Calculations on orthorhombic MoCrAl₄ (F222, orthorhombic) with r2SCAN meta-GGA yield a mean atomic volume of 15.1 Å3/atom.
Calculations on cubic Ta₃Al (Pm3̄n, cubic) with DFT (PBEsol) yield a formation energy of -0.11 eV atom⁻¹. In the lab, Ta3Al (phase not stated) shows a formation enthalpy of -37.2 kJ/mol (298 K, Knudsen effusion mass spectrometry).
Calculations on orthorhombic K₂Cu₂HfTe₄ (C222, orthorhombic) with r2SCAN meta-GGA yield a bulk modulus B of 25 GPa.
Calculations on trigonal ScGeSe₃ (P3̄1m, trigonal) with r²SCAN+rVV10 yield a magnetic moment per atom of 0.00 μB per atom.
With r²SCAN+rVV10, we obtain for trigonal InGaSe₃ (P3m1, trigonal) a magnetic moment per atom of 0.00 μB per atom.
With r²SCAN+U, we obtain for Cs2NiAlMo4O16 (P-1) a modulus of rigidity (G) of 18 GPa and an E-modulus of 39 GPa.
With r2SCAN meta-GGA, we obtain for tetragonal Hf₅BN₄ (I4/m, tetragonal) a modulus of rigidity (G) of 181 GPa and an E-modulus of 439 GPa.
Calculations on L12 Pt₃Zn with r2SCAN meta-GGA yield a mass density of 18.29 g cm⁻³, a formation energy ΔEcp relative to the most competing phases of -5 meV/atom, a cohesive energy of 4.99 eV atom⁻¹ and a DOS at the Fermi level of 0.91 per eV per atom.
With r2SCAN meta-GGA, we obtain for BeB6C (C2/m) a mass density of 2.53 g cm⁻³, a formation energy ΔEcp relative to the most competing phases of -39 meV/atom and a cohesive energy of 6.26 eV atom⁻¹.
Calculations on the (012) surface of CaAlBO4 (Pnma) with r2SCAN meta-GGA yield a surface energy σ of 1.32 J/m^2.
Calculations on hexagonal NdThNi₄(202̄3) surface (P6/mmm, hexagonal) (spin-paired calculation) with DFT (PBEsol) yield a surface energy σ of 1.46 J/m^2.
Calculations on the (001) surface of Li3As4O12 (P-1) with r²SCAN+rVV10 yield an IE (semilocal DFT) of 9.41 eV and a χ (semilocal DFT) of 8.56 eV.
Calculations on orthorhombic RaZnAlSbTe₂ (P222₁, orthorhombic) with HSE06 hybrid DFT yield a computed min. direct gap of 1.51 eV and a computed band gap including spin-orbit coupling of 1.16 eV.
With r2SCAN meta-GGA, we obtain for orthorhombic ScCoGe (Pnma, orthorhombic) a maximum atomic magnetic moment μ_max of 0.98 μB, a Js of 0.00 T, an absolute value of the spin polarization at EF of 0.00 % and an energy by which FM order is favored over the best competing order of -38 meV per magnetic atom.
Calculations on orthorhombic ZrMnAl (Cmcm, orthorhombic) with r2SCAN meta-GGA yield a magnetic moment per atom of 0.14 μB per atom.
With r2SCAN meta-GGA, we obtain for cubic IrSe₂ (Pa3̄, cubic) a modulus of rigidity (G) of 68 GPa and an E-modulus of 177 GPa.